Calculated properties

[r2SCAN+rVV10] OH-containing amorphous SiO₂ (OH/Si molar ratio 1/6, cell composition Si₃₆O₇₅H₆), reaction Si-OH + CH3OH → Si-OCH3 + H2O of one molecule with one Si-OH bond, reaction at Si in 4-fold O coordination, cleaving a representative 1.61 Å bond to O that links 1 H and 1 Si at an angle of 123° (remark: this method missed its lab check on reaction energies; the glass is a bond-switching model): ΔG_r (byproduct removed to the gas phase, T = 25 °C, p_i = 1 bar for every gas) = 0.09 eV, ΔG_r (byproduct removed to the gas phase, T = 400 °C, p_i = 1 bar for every gas) = 0.14 eV, ΔG_r (byproduct removed to the gas phase, T = 900 °C, p_i = 1 bar for every gas) = 0.19 eV
[r2SCAN+rVV10] a-Na₂Si₂O₅, reaction Na-O + H2 → Na-H + H-O of one molecule with one Na-O bond, at one 2.34 Å bond picked for a low transition state and for a low product, with the attacked Na bonded to 4 O, and the leaving O to 1 Si and 3 Na at angles of 101°, 104° and 135° to the bond (remark: this method missed its lab check on reaction energies; a learned potential made the glass; other bonds change too; the search is unsure in glasses with a metal; the attacked bond doesn't fully break): change in Gibbs free energy on reaction at 1 bar per gaseous species and 25 °C = 1.00 eV, change in Gibbs free energy on reaction at 1 bar per gaseous species and 400 °C = 1.50 eV, change in Gibbs free energy on reaction at 1 bar per gaseous species and 900 °C = 2.16 eV
[r2SCAN+rVV10] amorphous InGaZnO4, reaction Zn-O + NH3 → Zn-NH2 + H-O of one molecule with one Zn-O bond, at one 1.97 Å bond picked as typical, with the attacked Zn bonded to 5 O, and the leaving O to 1 Ga, 1 Zn and 1 In at angles of 99° and 126° to the bond (remark: this method missed its lab check on reaction energies; a learned potential made the glass; other bonds change too; the search is unsure in glasses with a metal; the attacked bond doesn't fully break): change in Gibbs free energy on reaction at 1 bar per gaseous species and 25 °C = 1.97 eV, change in Gibbs free energy on reaction at 1 bar per gaseous species and 400 °C = 2.63 eV, change in Gibbs free energy on reaction at 1 bar per gaseous species and 900 °C = 3.47 eV
[r2SCAN+rVV10] a-SnO₂, reaction Sn-O + NH3 → Sn-NH2 + H-O of one molecule with one Sn-O bond, for one representative 2.06 Å Sn–O bond, attacked Sn coordinated by 5 O, leaving O by 3 Sn, at 119° and 131° to the breaking bond (remark: this method missed its lab check on reaction energies; a learned potential made the glass; other bonds change too; the search is unsure in glasses with a metal): change in Gibbs free energy on reaction at 1 bar per gaseous species and 25 °C = 2.59 eV, change in Gibbs free energy on reaction at 1 bar per gaseous species and 400 °C = 3.27 eV, change in Gibbs free energy on reaction at 1 bar per gaseous species and 900 °C = 4.14 eV
[r2SCAN+rVV10] amorphous La2Si2O7, reaction La-O + H2S → La-SH + H-O of one molecule with one La-O bond, at one 2.41 Å bond picked for a low transition state, with the attacked La bonded to 7 O, and the leaving O to 1 Si and 2 La at angles of 97° and 121° to the bond (remark: this method missed its lab check on reaction energies; a learned potential made the glass; other bonds change too; the search is unsure in glasses with a metal; the attacked bond doesn't fully break): change in Gibbs free energy on reaction at 1 bar per gaseous species and 25 °C = -0.14 eV, change in Gibbs free energy on reaction at 1 bar per gaseous species and 400 °C = 0.49 eV, change in Gibbs free energy on reaction at 1 bar per gaseous species and 900 °C = 1.28 eV
[r2SCAN+rVV10] silicon-rich a-SiN:H ([H] = 13 at.%, cell composition Si₅₂N₅₆H₁₆), reaction Si-N + HBr → Si-Br + H-N of one molecule with one Si-N bond, at one 1.74 Å bond picked for a low transition state and for a low product, with the attacked Si bonded to 2 N and 2 Si, and the leaving N to 1 H and 2 Si at angles of 113° and 138° to the bond (remark: this method missed its lab check on reaction energies; the glass is a bond-switching model; the attacked bond doesn't fully break): change in Gibbs free energy on reaction at 1 bar per gaseous species and 25 °C = -0.04 eV, change in Gibbs free energy on reaction at 1 bar per gaseous species and 400 °C = 0.53 eV, change in Gibbs free energy on reaction at 1 bar per gaseous species and 900 °C = 1.26 eV
[r2SCAN+rVV10] a-Ga₂O₃, reaction Ga-O + HF → Ga-F + H-O of one molecule with one Ga-O bond, at one Ga–O–Ga linkage of 140°, 1.78 Å breaking bond selected for a low-energy final state, target Ga bonded to 4 O, leaving O to 2 Ga (remark: this method missed its lab check on reaction energies; a learned potential made the glass; other bonds change too; the search is unsure in glasses with a metal; the molecule falls apart with no barrier; the attacked bond doesn't fully break): change in Gibbs free energy on reaction at 1 bar per gaseous species and 25 °C = -1.34 eV, change in Gibbs free energy on reaction at 1 bar per gaseous species and 400 °C = -0.75 eV, change in Gibbs free energy on reaction at 1 bar per gaseous species and 900 °C = 0.02 eV
[r2SCAN+rVV10] a-LaAlO₃, reaction Al-O + H2S → Al-SH + H-O of one molecule with one Al-O bond, one site chosen for a low-lying TS, bond length 1.73 Å, attacked Al neighbors: 4 O, leaving O neighbors: 2 Al + 1 La, angles to the bond: 114°, 138° (remark: this method missed its lab check on reaction energies; a learned potential made the glass; other bonds change too; the search is unsure in glasses with a metal; the attacked bond doesn't fully break; includes a lasting rearrangement of the glass): change in Gibbs free energy on reaction at 1 bar per gaseous species and 25 °C = 0.83 eV, change in Gibbs free energy on reaction at 1 bar per gaseous species and 400 °C = 1.48 eV, change in Gibbs free energy on reaction at 1 bar per gaseous species and 900 °C = 2.29 eV
[r2SCAN+rVV10] borosilicate glass (Si₃₀B₈O₇₂ model, Si:B = 15:4), reaction Si-O + HCl → Si-Cl + H-O of one molecule with one Si-O bond, single typical site: bond length 1.62 Å, Si under attack with 4 O neighbors, departing O with 2 Si neighbors and a bond angle of 151° (remark: this method missed its lab check on reaction energies; the glass is a bond-switching model): change in Gibbs free energy on reaction at 1 bar per gaseous species and 25 °C = 1.73 eV, change in Gibbs free energy on reaction at 1 bar per gaseous species and 400 °C = 2.32 eV, change in Gibbs free energy on reaction at 1 bar per gaseous species and 900 °C = 3.06 eV
[r2SCAN+rVV10] amorphous carbon-doped silicon oxide (SiCOH) with a methyl/Si molar ratio of unity (represented by Si₂₂C₂₂O₃₃H₆₆), reaction Si-CH3 + CH3OH → Si-OCH3 + CH4 of one molecule with one Si-CH3 bond, for one 1.85 Å Si–C bond selected for low transition-state energy, attacked Si coordinated by 2 O and 2 C, leaving C by 3 H and 1 Si, at 111°, 111° and 112° to the breaking bond (remark: this method missed its lab check on reaction energies; the glass is a bond-switching model): ΔG_r (byproduct removed to the gas phase, T = 25 °C, p_i = 1 bar for every gas) = -1.22 eV, ΔG_r (byproduct removed to the gas phase, T = 400 °C, p_i = 1 bar for every gas) = -1.13 eV, ΔG_r (byproduct removed to the gas phase, T = 900 °C, p_i = 1 bar for every gas) = -1.01 eV
[r2SCAN+rVV10] amorphous Hf2Si2O5N2, reaction Hf-N + H2 → Hf-H + H-N of one molecule with one Hf-N bond, at one 2.46 Å bond picked as typical, with the attacked Hf bonded to 5 O and 3 N, and the leaving N to 1 Si and 3 Hf at angles of 94°, 94° and 127° to the bond (remark: this method missed its lab check on reaction energies; a learned potential made the glass; other bonds change too; the search is unsure in glasses with a metal): change in Gibbs free energy on reaction at 1 bar per gaseous species and 25 °C = 1.84 eV, change in Gibbs free energy on reaction at 1 bar per gaseous species and 400 °C = 2.37 eV, change in Gibbs free energy on reaction at 1 bar per gaseous species and 900 °C = 3.10 eV
[r2SCAN+rVV10] a-Al₂SiO₅, reaction Si-O + HCl → Si-Cl + H-O of one molecule with one Si-O bond, for one 1.6 Å Si–O bond chosen for a low-energy transition state, attacked Si bonded to 4 O, leaving O bonded to 1 Si and 1 Al with a bond angle of 115° (remark: this method missed its lab check on reaction energies; a learned potential made the glass; other bonds change too; the search is unsure in glasses with a metal; the molecule falls apart with no barrier; the attacked bond doesn't fully break): change in Gibbs free energy on reaction at 1 bar per gaseous species and 25 °C = 0.97 eV, change in Gibbs free energy on reaction at 1 bar per gaseous species and 400 °C = 1.55 eV, change in Gibbs free energy on reaction at 1 bar per gaseous species and 900 °C = 2.30 eV
[r2SCAN+rVV10] amorphous TiO2, reaction Ti-O + CH3OH → Ti-OCH3 + H-O of one molecule with one Ti-O bond, at one 1.96 Å bond picked as typical, with the attacked Ti bonded to 6 O, and the leaving O to 3 Ti at angles of 99° and 102° to the bond (remark: this method missed its lab check on reaction energies; a learned potential made the glass; other bonds change too; the search is unsure in glasses with a metal; the attacked bond doesn't fully break): change in Gibbs free energy on reaction at 1 bar per gaseous species and 25 °C = 3.21 eV, change in Gibbs free energy on reaction at 1 bar per gaseous species and 400 °C = 4.00 eV, change in Gibbs free energy on reaction at 1 bar per gaseous species and 900 °C = 5.03 eV
[r2SCAN+rVV10] borophosphosilicate glass with three B and two P to 14 Si (modelled as Si28B6P4O75), reaction P=O + HCl → P(Cl)-OH of one molecule with one P=O bond, at one 1.45 Å bond picked for a low transition state, with the attacked P bonded to 4 O, and the double bond's O to 1 P (remark: this method missed its lab check on reaction energies; the glass is a bond-switching model): change in Gibbs free energy on reaction at 1 bar per gaseous species and 25 °C = 0.89 eV, change in Gibbs free energy on reaction at 1 bar per gaseous species and 400 °C = 1.48 eV, change in Gibbs free energy on reaction at 1 bar per gaseous species and 900 °C = 2.24 eV
[r2SCAN+rVV10] amorphous SiOₓ with x = 1.75 (modelled as Si40O70), reaction Si-Si + NH3 → Si-NH2 + H-Si of one molecule with one Si-Si bond, at one 2.31 Å bond picked as typical, with the attacked Si bonded to 3 O and 1 Si, and the leaving Si to 3 O and 1 Si at angles of 104°, 112° and 113° to the bond (remark: this method missed its lab check on reaction energies; the glass is a bond-switching model): change in Gibbs free energy on reaction at 1 bar per gaseous species and 25 °C = 0.96 eV, change in Gibbs free energy on reaction at 1 bar per gaseous species and 400 °C = 1.60 eV, change in Gibbs free energy on reaction at 1 bar per gaseous species and 900 °C = 2.41 eV
[r2SCAN+rVV10] a-SiBCN (8 at.% H, Si₂₈B₂₄N₅₄C₈H₁₀ supercell), reaction B-N + CH3OH → B-OCH3 + H-N of one molecule with one B-N bond, a single bond of length 1.45 Å selected for low TS energy, target B bound to 3 N, departing N bound to 1 H plus 2 B at 104° and 118° from the bond (remark: this method missed its lab check on reaction energies; the glass is a bond-switching model; this glass's gap and easiest reactions may be those of defects; the attacked bond doesn't fully break): change in Gibbs free energy on reaction at 1 bar per gaseous species and 25 °C = -1.60 eV, change in Gibbs free energy on reaction at 1 bar per gaseous species and 400 °C = -0.84 eV, change in Gibbs free energy on reaction at 1 bar per gaseous species and 900 °C = 0.14 eV